According to r²SCAN+rVV10, the reaction Si-C + NH3 → Si-NH2 + H-C of one molecule with one Si-C bond in amorphous hydrogenated silicon carbonitride (a-SiCN:H) containing 39 at.% hydrogen (Si36N22C28H54 model) (attack on Si bonded to 1 N and 3 C, cleaving one typical 1.9 Å bond to C that carries 1 H and 3 Si, at 104°, 110° and 121° to that bond) (remark: barely checked against measurements; the glass is a bond-switching model; probably about 0.2 eV too low, to judge by coupled cluster on molecules) has a transition-state energy (relative to the free gas and the empty glass) of 2.69 eV and an activation barrier (from the molecule's lowest state beside the bond) of 2.57 eV.

According to optB88-vdW//r²SCAN+rVV10, the reaction N-H* + Ru(EtCp)2 → N-Ru(EtCp)* + EtCpH (Ru(EtCp)2 = bis(ethylcyclopentadienyl)ruthenium) at a full inhibitor layer of benzoic acid (bound by PhCOOH + NH2* → C7H5O2* + NH3; 4.3 per nm²) on amorphous Si3N4 film surface with NH2 and NH site densities of 4.3 and 4.3 nm⁻², respectively (supercell area of 1.16 nm²) (remark: not checked against measurements; from a constrained structure, not a true saddle; its edge-sharing tetrahedra may be unusually reactive; one patch of a glass that a learned potential made; the slab has a lower form) has a transition-state energy (relative to the separated reactants) of 9.11 eV, an activation barrier (from the adsorbed state) of 10.03 eV and a shift of the transition-state energy by the inhibitor (inhibited less uninhibited surface, each at its best site) of 7.81 eV.

At the rev-vdW-DF2//r²SCAN+rVV10 level, the reaction [C2H2N3]* + Ru(tmm)(CO)3 → [C2H2N3]Ru(tmm)(CO)2* + CO (Ru(tmm)(CO)3 = tricarbonyl(trimethylenemethane)ruthenium) at a full inhibitor layer of 1,2,4-triazole (bound by triazole → C2H2N3* + ½ H2; 5.6 per nm²), less one molecule per cell, on bare TiN(100) (1.78 nm² cell) (remark: not checked against measurements; its electronic state is in doubt) shows a transition-state energy (relative to the separated reactants) of 0.79 eV, an activation barrier (from the adsorbed state) of 1.50 eV, a reaction energy (from the separated reactants to the adsorbed products) of 0.31 eV and a reaction energy (from the separated reactants to the separated products) of 0.47 eV.

At the r²SCAN+rVV10 level, the reaction O-H* + Hf(NMe2)4 → O-Hf(NMe2)3* + HNMe2 (Hf(NMe2)4 = tetrakis(dimethylamido)hafnium) at a full inhibitor layer of trimethoxy(propyl)silane (bound by Si(nPr)(OMe)3 + H* → SiC5H13O2* + CH4O; 2.5 per nm²), less one molecule per cell, on non-crystalline HfO2 with 6.7 surface OH groups per square nanometer (supercell area of 1.19 nm²) (remark: not checked against measurements; one patch of a glass that a learned potential made; the top may be a constrained point on the way into the layer) shows a transition-state energy (relative to the separated reactants) of -0.24 eV and a shift of the transition-state energy by the inhibitor (inhibited less uninhibited surface, each at its best site) of 1.81 eV.

At the r²SCAN+rVV10 level, the reaction O-H* + MoCl5 → O-MoCl4* + HCl at a full inhibitor layer of HCOOH (bound by HCOOH + OH* → CHO2* + H2O; 4.1 per nm²), less one molecule per cell, on non-crystalline SiO2 with 4.1 surface OH groups per square nanometer (supercell area of 1.45 nm²) (remark: not checked against measurements; one patch of a glass that a learned potential made; the slab has a lower form) shows a transition-state energy (relative to the separated reactants) of 0.71 eV, an activation barrier (from the adsorbed state) of 1.69 eV, a shift of the transition-state energy by the inhibitor (inhibited less uninhibited surface, each at its best site) of 1.12 eV, a reaction energy (from the separated reactants to the adsorbed products) of -0.29 eV and a reaction energy (from the separated reactants to the separated products) of 0.11 eV.

At the r²SCAN+rVV10 level, the reaction O-H* + MoO2Cl2 → O-MoO2Cl* + HCl at a full inhibitor layer of CF3COOH (bound by CF3COOH + OH* → C2O2F3* + H2O; 3.6 per nm²) on non-crystalline Al2O3 with 7.2 surface OH groups per square nanometer (supercell area of 1.11 nm²) (remark: not checked against measurements; an unconfirmed saddle; one patch of a glass that a learned potential made; the slab has a lower form) shows a transition-state energy (relative to the separated reactants) of 0.68 eV and an activation barrier (from the adsorbed state) of 1.47 eV.

According to optB88-vdW//r²SCAN+rVV10, the reaction [C3H7O]* + Mo(CO)6 → [C3H7O]Mo(CO)5* + CO at a full inhibitor layer of isopropanol (bound by iPrOH → C3H7O* + ½ H2; 4.0 per nm²) on bare tungsten(110) (supercell area of 1.48 nm²) (remark: not checked against measurements; from a constrained structure, not a true saddle; the top may be a constrained point on the way into the layer) has a transition-state energy (relative to the separated reactants) of 1.56 eV.

At the rev-vdW-DF2//r²SCAN+rVV10 level, the reaction O-H* + MoCl5 → O-MoCl4* + HCl at a full inhibitor layer of aniline (bound by aniline + OH* → C6H6N* + H2O; 2.3 per nm²), less one molecule per cell, on hydroxylated monoclinic ZrO2(-111), with 4.5 bridging OH per nm² (1.33 nm² cell) (remark: not checked against measurements; its electronic state is in doubt) shows a transition-state energy (relative to the separated reactants) of -1.46 eV, an activation barrier (from the adsorbed state) of 0.59 eV and a shift of the transition-state energy by the inhibitor (inhibited less uninhibited surface, each at its best site) of 0.24 eV.